{"compound": "ordered Cd0.5Zn0.5Te", "space_group": "Pmn21", "system": "+2% biaxial strain parallel to (001)", "method": "r2SCAN", "lattice parameter a [Å]": 4.544, "unit cell dimension b [Å]": 7.953, "c [Å]": 7.226, "theoretical density [g cm⁻³]": 5.507, "average nearest-neighbor distance [Å]": 2.714, "shortest Zn–neighbor distance in the first coordination shell [Å]": 2.673}
{"compound": "TiCu3O4", "space_group": "P2/m", "system": "at 3 GPa", "method": "r2SCAN", "lattice parameter a [Å]": 5.367, "unit cell dimension b [Å]": 2.941, "c [Å]": 5.997, "theoretical density [g cm⁻³]": 5.592, "average nearest-neighbor distance [Å]": 1.861, "shortest O–neighbor distance in the first coordination shell [Å]": 1.789}
{"compound": "Pb2Rh", "space_group": "I4/mcm", "method": "r2SCAN", "lattice parameter a [Å]": 6.736, "c [Å]": 5.882, "theoretical density [g cm⁻³]": 12.88, "average nearest-neighbor distance [Å]": 2.912, "experiment": "a = 6.651 Å (CuAl2 type, X-ray diffraction)"}
{"compound": "W3TaSi8", "space_group": "C2/m", "system": "uniaxially strained by +2% along [100]", "method": "PBE", "lattice parameter a [Å]": 8.762, "unit cell dimension b [Å]": 3.223, "c [Å]": 12.59, "theoretical density [g cm⁻³]": 9.362, "average nearest-neighbor distance [Å]": 2.635, "shortest W–neighbor distance in the first coordination shell [Å]": 2.618}